Simulation summary

monoclinic B2InN6Sc2Y in Cm; DFT-PBEsol; lowest optical phonon at the zone centre (negative if imaginary): -221.2 cm⁻¹
tetragonal AsBaMn2Sb in I4mm; DFT-HSE06 (remark: not the ground state; doubtful: it relaxed to a cell whose proportions differ from the given one's by over 8%); lowest optical phonon at the zone centre (negative if imaginary): 56.43 cm⁻¹